DFT results

Within r2SCAN+rVV10, a free-standing (111) film of 5 cation layers cut from polar orthorhombic (Pca21) ZrO2 (polar axis c, with 1 NH3 taken up on each face per 46 Å² cell) (remark: not checked against measurements) is found to have an average bond length d_avg of O coordinated to 4 metal atoms at the surface with negative polarization charge of 2.21 angstrom and a mean Bader charge on O atoms coordinated to 4 cations on the negatively poled surface of -1.34 e. Within r2SCAN+rVV10, a freestanding Ga2O3 membrane with (001) faces and 6 cation layers, taken from the β polymorph (C2/m) (indexed on a 12.2 × 3.0 × 5.8 Å cell, 2×1 cell, with 2 × (O replaced by 2 F) on each face per 37 Å² cell) (remark: not checked against measurements) is found to have an average metal–oxygen bond distance for surface O bonded to 4 cations of 2.01 angstrom and a mean Bader charge of 4-coordinate oxygen at the surface of -1.31 e. a Pca2_1 Hf0.5Zr0.5O2 (001) slab in vacuum (6 cation layers) (polarization along c, Hf and Zr on alternating planes, (1×2) surface cell of 53 Å² with 1 extra F⁻ on the positive side and 1 F on O sites on the negative side) was studied in r2SCAN+rVV10 (remark: not checked against measurements), where its mean cation–O bond length for 4-coordinate O on the positively polarized surface equals 2.26 angstrom and its mean Bader charge qB of μ_4-O at the surface on the positive side of the polarization equals -1.37 e. a freestanding (100)-oriented antipolar Pbca HfO2 thin film with a thickness of 6 cation layers (orientation given for a 10.0 × 5.2 × 5.0 Å bulk cell, each surface carrying 4 adsorbed H2O per 26 Å²) was studied in r2SCAN+rVV10 (remark: not checked against measurements), where its average metal–oxygen bond distance for surface O bonded to 4 cations equals 2.16 angstrom, its mean Bader charge of 4-coordinate oxygen at the surface equals -1.34 e, its average metal–OH bond length of surface μ_1-OH equals 2.01 angstrom, its mean net Bader charge of OH attached to 1 cation at the surface equals -0.66 e, its mean surface M–(μ_2-OH) distance equals 2.13 angstrom and its mean Bader charge of surface μ_2-OH equals -0.67 e. Within r2SCAN+rVV10, a freestanding (110)-oriented film of rocksalt ZnO (Fm-3m, 5 cation layers thick) (no adsorbates) (remark: not checked against measurements) is found to have an average metal–oxygen bond distance for surface O bonded to 4 cations of 2.08 angstrom and a mean Bader charge of 4-coordinate oxygen at the surface of -1.23 e. a free-standing (001) film of 6 cation layers cut from θ (C2/m) Al2O3 (indexed on a 11.8 × 2.9 × 5.6 Å cell, 2×1 cell, with 2 × (O replaced by 2 F) on each face per 34 Å² cell) was studied in r2SCAN+rVV10 (remark: not checked against measurements), where its average metal–oxygen bond distance for surface O bonded to 4 cations equals 1.94 angstrom and its mean Bader charge of 4-coordinate oxygen at the surface equals -1.68 e.